DFT results

| Crystal | Symmetry | Functional | Remark | Formation energy [eV atom⁻¹] |
|---|---|---|---|---|
| Co8RhTi3 | P2/m | LDA | doubtful: it includes the strain energy of another functional's geometry | -0.32 |
| HfPdZn2 | F-43m | PBEsol | - | -0.44 |
| Ca2F4O3W | Cc | PBEsol | - | -3.13 |
| Fe4GeSiZr | Cmmm | rMS-RPBEl | doubtful: it includes the strain energy of another functional's geometry | -0.36 |